one-shot HSE06 on r²SCAN+rVV10 orbitals and geometries predicts that a free-standing (100) film of 7 cation layers cut from rock salt (Fm-3m) MgO (3×3 cell, bare, doped with 1 Be for Mg per 79 Å² cell, dopants in the second cation layer) (remark: the same calculation in r2SCAN+rVV10 missed its lab check) has a segregation energy of Be from the film's middle, negative if favorable of -0.071 eV per Be.
one-shot HSE06 on r²SCAN+rVV10 orbitals and geometries gives a slab model of the tetragonal Hf0.5Zr0.5O2 (101) surface (P42/nmc, free-standing, 6 cation layers) (Miller indices w.r.t. a = 3.6, b = 3.6, c = 5.2 Å, alternating Hf/Zr planes, clean, 1 V_O and 1 Be_Hf per 45 Å², subsurface dopants (cation layer 2)) (remark: the same calculation in r2SCAN+rVV10 missed its lab check; the doped film is only metastable; the doped film is only metastable with the dopants in the middle; includes a rearrangement of a face with the dopants in the middle) a segregation energy of Be from the film's middle, negative if favorable of -1.001 eV per Be.
LDA on r²SCAN+rVV10 geometries gives a free-standing wurtzite (P6_3mc) ZnO(0001) slab with 7 cation layers (p(2×2), +P face capped with 2 OH⁻ and −P face with 2 H⁺, 1 Be on Zn sites per 36 Å², dopants in the top cation layer of the +P face) (remark: the same calculation in r2SCAN+rVV10 missed its lab check) a segregation energy of Be from the film's middle, negative if favorable of -0.150 eV per Be.
r²SCAN+rVV10 gives a free-standing (101)-oriented anatase TiO2 film (I41/amd, 6 cation layers thick) (2×1 lateral cell (39 Å²), no adsorbates, 1 substitutional Be at Ti sites and 1 V_O, dopants in the subsurface cation layer) (remark: this method missed its lab check) a segregation energy of Be from the film's middle, negative if favorable of -0.196 eV per Be.